DFT results

compound & symmetry & case & method & density of states within about 0.4 eV of the Fermi level [states/eV per atom] \\
\hline
La3Cu2Zn7 & C2/m & Au substituting for Cu, 1 in 6 & HISS & 0.486 \\
ScRhAu2 & #139 & Zr_{Sc}, 1 out of 9 & PBEsol & 0.414 \\